Simulation summary

Within ωB97M-V//ωB97X-D3(BJ), gaseous ZrCl4(NHMe2) (name: tetrachloro(dimethylamine)zirconium) is found to have a Cl 3p contribution to the orbital from which the electron is removed in vertical ionisation of 98 % and a root-mean-square radius of the orbital emptied on vertical ionisation of 2.2 Å.
Within ωB97M-V//ωB97X-D3(BJ), gaseous Si(SiH3)Cl3 (name: trichloro(silyl)silane) is found to have a Cl 3p contribution to the orbital from which the electron is removed in vertical ionisation of 48 %, a Si 3p contribution to the orbital from which the electron is removed in vertical ionisation of 35 %, a H 1s contribution to the orbital from which the electron is removed in vertical ionisation of 7 %, a Si 3s contribution to the orbital from which the electron is removed in vertical ionisation of 5 %, a contribution from outside the free atoms' occupied shells to the orbital emptied by vertical ionisation of 5 % and a root-mean-square radius of the orbital emptied on vertical ionisation of 2.2 Å.
gaseous NbCl5(PH3) (name: pentachloro(phosphine)niobium) was studied in ωB97M-V//ωB97X-D3(BJ), where its Cl 3p contribution to the orbital from which the electron is removed in vertical ionisation equals 57 %, its P 3p contribution to the orbital from which the electron is removed in vertical ionisation equals 28 %, its P 3s contribution to the orbital from which the electron is removed in vertical ionisation equals 7 %, its H 1s contribution to the orbital from which the electron is removed in vertical ionisation equals 4 % and its root-mean-square radius of the orbital emptied on vertical ionisation equals 2.4 Å.
gaseous B(GeH3)Cl2 (name: dichloro(germyl)borane) was studied in ωB97M-V//ωB97X-D3(BJ), where its Cl 3p contribution to the orbital from which the electron is removed in vertical ionisation equals 44 %, its Ge 4p contribution to the orbital from which the electron is removed in vertical ionisation equals 28 %, its H 1s contribution to the orbital from which the electron is removed in vertical ionisation equals 9 %, its B 2p contribution to the orbital from which the electron is removed in vertical ionisation equals 9 %, its B 2s contribution to the orbital from which the electron is removed in vertical ionisation equals 5 % and its contribution from outside the free atoms' occupied shells to the orbital emptied by vertical ionisation equals 5 %.
gaseous SnCl4(PMe3) (name: tetrachloro(trimethylphosphine)tin) was studied in ωB97M-V//ωB97X-D3(BJ), where its Cl 3p contribution to the orbital from which the electron is removed in vertical ionisation equals 43 %, its P 3p contribution to the orbital from which the electron is removed in vertical ionisation equals 34 %, its C 2p contribution to the orbital from which the electron is removed in vertical ionisation equals 7 %, its H 1s contribution to the orbital from which the electron is removed in vertical ionisation equals 6 %, its P 3s contribution to the orbital from which the electron is removed in vertical ionisation equals 6 % and its root-mean-square radius of the orbital emptied on vertical ionisation equals 2.4 Å.
Within ωB97M-V//ωB97X-D3(BJ), gaseous InCl3(PMe3) (name: trichloro(trimethylphosphine)indium) is found to have a Cl 3p contribution to the orbital from which the electron is removed in vertical ionisation of 45 %, a P 3p contribution to the orbital from which the electron is removed in vertical ionisation of 33 %, a C 2p contribution to the orbital from which the electron is removed in vertical ionisation of 7 %, a H 1s contribution to the orbital from which the electron is removed in vertical ionisation of 6 %, a P 3s contribution to the orbital from which the electron is removed in vertical ionisation of 5 % and a root-mean-square radius of the orbital emptied on vertical ionisation of 2.5 Å.
gaseous AuCl(CNMe) (name: chloro(methyl isocyanide)gold) was studied in ωB97M-V//ωB97X-D3(BJ), where its Cl 3p contribution to the orbital from which the electron is removed in vertical ionisation equals 79 %, its Au 5d contribution to the orbital from which the electron is removed in vertical ionisation equals 17 % and its root-mean-square radius of the orbital emptied on vertical ionisation equals 1.7 Å.
gaseous [InCl3]2 (name: indium trichloride dimer) was studied in ωB97M-V//ωB97X-D3(BJ), where its Cl 3p contribution to the orbital from which the electron is removed in vertical ionisation equals 99 % and its root-mean-square radius of the orbital emptied on vertical ionisation equals 2.0 Å.
gaseous BCl3(AsH3) (name: (arsine)trichloroboron) was studied in ωB97M-V//ωB97X-D3(BJ), where its Cl 3p contribution to the orbital from which the electron is removed in vertical ionisation equals 63 %, its As 4p contribution to the orbital from which the electron is removed in vertical ionisation equals 24 %, its As 4s contribution to the orbital from which the electron is removed in vertical ionisation equals 6 %, its H 1s contribution to the orbital from which the electron is removed in vertical ionisation equals 5 % and its root-mean-square radius of the orbital emptied on vertical ionisation equals 2.2 Å.
gaseous InCl3(thf) (name: trichloro(tetrahydrofuran)indium) was studied in ωB97M-V//ωB97X-D3(BJ), where its Cl 3p contribution to the orbital from which the electron is removed in vertical ionisation equals 93 % and its root-mean-square radius of the orbital emptied on vertical ionisation equals 2.3 Å.
gaseous PCl2Br (name: bromodichlorophosphine) was studied in ωB97M-V//ωB97X-D3(BJ), where its Cl 3p contribution to the orbital from which the electron is removed in vertical ionisation equals 30 %, its Br 4p contribution to the orbital from which the electron is removed in vertical ionisation equals 28 %, its P 3p contribution to the orbital from which the electron is removed in vertical ionisation equals 25 %, its P 3s contribution to the orbital from which the electron is removed in vertical ionisation equals 16 % and its root-mean-square radius of the orbital emptied on vertical ionisation equals 2.0 Å.
Within ωB97M-V//ωB97X-D3(BJ), gaseous ICl2 (name: iodine dichloride) (remark: spin-contaminated) is found to have a Cl 3p contribution to the orbital from which the electron is removed in vertical ionisation of 50 %, an I 5p contribution to the orbital from which the electron is removed in vertical ionisation of 46 % and a root-mean-square radius of the orbital emptied on vertical ionisation of 2.1 Å.
Within ωB97M-V//ωB97X-D3(BJ), gaseous InMeCl2 (name: dichloro(methyl)indium) is found to have a Cl 3p contribution to the orbital from which the electron is removed in vertical ionisation of 54 %, a C 2p contribution to the orbital from which the electron is removed in vertical ionisation of 36 % and a root-mean-square radius of the orbital emptied on vertical ionisation of 2.4 Å.
Within ωB97M-V//ωB97X-D3(BJ), gaseous GeHMe2Cl (name: chlorodimethylgermane) is found to have a Cl 3p contribution to the orbital from which the electron is removed in vertical ionisation of 48 %, a C 2p contribution to the orbital from which the electron is removed in vertical ionisation of 38 %, a Ge 4p contribution to the orbital from which the electron is removed in vertical ionisation of 6 % and a root-mean-square radius of the orbital emptied on vertical ionisation of 2.0 Å.
gaseous ScCl3(NHMe2) (name: trichloro(dimethylamine)scandium) was studied in ωB97M-V//ωB97X-D3(BJ), where its Cl 3p contribution to the orbital from which the electron is removed in vertical ionisation equals 100 % and its root-mean-square radius of the orbital emptied on vertical ionisation equals 2.5 Å.
gaseous Cl2 (name: chlorine) was studied in ωB97M-V//ωB97X-D3(BJ), where its Cl 3p contribution to the orbital from which the electron is removed in vertical ionisation equals 100 % and its root-mean-square radius of the orbital emptied on vertical ionisation equals 1.5 Å.
gaseous SF5Cl (name: chloropentafluorosulfur) was studied in ωB97M-V//ωB97X-D3(BJ), where its Cl 3p contribution to the orbital from which the electron is removed in vertical ionisation equals 90 %, its F 2p contribution to the orbital from which the electron is removed in vertical ionisation equals 9 % and its root-mean-square radius of the orbital emptied on vertical ionisation equals 1.3 Å.
gaseous SnEtCl3 (name: trichloro(ethyl)tin) was studied in ωB97M-V//ωB97X-D3(BJ), where its Cl 3p contribution to the orbital from which the electron is removed in vertical ionisation equals 40 %, its C 2p contribution to the orbital from which the electron is removed in vertical ionisation equals 40 %, its H 1s contribution to the orbital from which the electron is removed in vertical ionisation equals 9 %, its Sn 5p contribution to the orbital from which the electron is removed in vertical ionisation equals 5 % and its root-mean-square radius of the orbital emptied on vertical ionisation equals 2.3 Å.
Within ωB97M-V//ωB97X-D3(BJ), gaseous TaCl5(NH3) (name: amminepentachlorotantalum) is found to have a Cl 3p contribution to the orbital from which the electron is removed in vertical ionisation of 100 % and a root-mean-square radius of the orbital emptied on vertical ionisation of 2.5 Å.
gaseous SiF3Cl (name: chlorotrifluorosilane) was studied in ωB97M-V//ωB97X-D3(BJ), where its Cl 3p contribution to the orbital from which the electron is removed in vertical ionisation equals 90 %, its F 2p contribution to the orbital from which the electron is removed in vertical ionisation equals 8 % and its root-mean-square radius of the orbital emptied on vertical ionisation equals 1.3 Å.
gaseous TaF2Cl3 (name: trichlorodifluorotantalum) was studied in ωB97M-V//ωB97X-D3(BJ), where its Cl 3p contribution to the orbital from which the electron is removed in vertical ionisation equals 85 %, its F 2p contribution to the orbital from which the electron is removed in vertical ionisation equals 13 % and its root-mean-square radius of the orbital emptied on vertical ionisation equals 1.5 Å.
Within ωB97M-V//ωB97X-D3(BJ), gaseous ZrCl3(OAc) (name: (acetato)trichlorozirconium) is found to have a Cl 3p contribution to the orbital from which the electron is removed in vertical ionisation of 99 % and a root-mean-square radius of the orbital emptied on vertical ionisation of 2.2 Å.
gaseous CH2Cl2 (name: dichloromethane) was studied in ωB97M-V//ωB97X-D3(BJ), where its Cl 3p contribution to the orbital from which the electron is removed in vertical ionisation equals 83 %, its H 1s contribution to the orbital from which the electron is removed in vertical ionisation equals 11 %, its C 2p contribution to the orbital from which the electron is removed in vertical ionisation equals 4 % and its root-mean-square radius of the orbital emptied on vertical ionisation equals 1.8 Å.
Within ωB97M-V//ωB97X-D3(BJ), gaseous SnCl3(OH) (name: trichloro(hydroxo)tin) is found to have a Cl 3p contribution to the orbital from which the electron is removed in vertical ionisation of 98 % and a root-mean-square radius of the orbital emptied on vertical ionisation of 2.2 Å.
Within ωB97M-V//ωB97X-D3(BJ), gaseous MoO2Cl2(py) (name: dichlorodioxo(pyridine)molybdenum) is found to have a Cl 3p contribution to the orbital from which the electron is removed in vertical ionisation of 89 %, a N 2p contribution to the orbital from which the electron is removed in vertical ionisation of 5 % and a root-mean-square radius of the orbital emptied on vertical ionisation of 2.2 Å.
gaseous GeCl2(NCMe) (name: (acetonitrile)dichlorogermanium) was studied in ωB97M-V//ωB97X-D3(BJ), where its Cl 3p contribution to the orbital from which the electron is removed in vertical ionisation equals 49 %, its Ge 4s contribution to the orbital from which the electron is removed in vertical ionisation equals 27 %, its Ge 4p contribution to the orbital from which the electron is removed in vertical ionisation equals 20 % and its root-mean-square radius of the orbital emptied on vertical ionisation equals 2.0 Å.
Within ωB97M-V//ωB97X-D3(BJ), gaseous LaCl3(NH3) (name: amminetrichlorolanthanum) is found to have a Cl 3p contribution to the orbital from which the electron is removed in vertical ionisation of 96 % and a root-mean-square radius of the orbital emptied on vertical ionisation of 2.8 Å.
gaseous SnCl2(C2H4) (name: dichloro(ethylene)tin) was studied in ωB97M-V//ωB97X-D3(BJ), where its Cl 3p contribution to the orbital from which the electron is removed in vertical ionisation equals 40 %, its Sn 5s contribution to the orbital from which the electron is removed in vertical ionisation equals 31 %, its Sn 5p contribution to the orbital from which the electron is removed in vertical ionisation equals 19 %, its C 2p contribution to the orbital from which the electron is removed in vertical ionisation equals 7 % and its root-mean-square radius of the orbital emptied on vertical ionisation equals 2.2 Å.
gaseous IrOCl4 (name: tetrachlorooxoiridium) was studied in ωB97M-V//ωB97X-D3(BJ) (remark: spin-contaminated; lacks the spin-orbit correction), where its Cl 3p contribution to the orbital from which the electron is removed in vertical ionisation equals 56 %, its Ir 5d contribution to the orbital from which the electron is removed in vertical ionisation equals 31 %, its O 2p contribution to the orbital from which the electron is removed in vertical ionisation equals 12 % and its root-mean-square radius of the orbital emptied on vertical ionisation equals 2.1 Å.
gaseous PFCl2 (name: dichlorofluorophosphine) was studied in ωB97M-V//ωB97X-D3(BJ), where its Cl 3p contribution to the orbital from which the electron is removed in vertical ionisation equals 45 %, its P 3p contribution to the orbital from which the electron is removed in vertical ionisation equals 26 %, its P 3s contribution to the orbital from which the electron is removed in vertical ionisation equals 20 %, its F 2p contribution to the orbital from which the electron is removed in vertical ionisation equals 7 % and its root-mean-square radius of the orbital emptied on vertical ionisation equals 1.8 Å.
gaseous SiCl2(OH)2 (name: dichlorodihydroxysilane) was studied in ωB97M-V//ωB97X-D3(BJ), where its Cl 3p contribution to the orbital from which the electron is removed in vertical ionisation equals 90 %, its O 2p contribution to the orbital from which the electron is removed in vertical ionisation equals 10 % and its root-mean-square radius of the orbital emptied on vertical ionisation equals 2.0 Å.
Within ωB97M-V//ωB97X-D3(BJ), gaseous ZnCl2(thf) (name: dichloro(tetrahydrofuran)zinc) is found to have a Cl 3p contribution to the orbital from which the electron is removed in vertical ionisation of 95 % and a root-mean-square radius of the orbital emptied on vertical ionisation of 2.4 Å.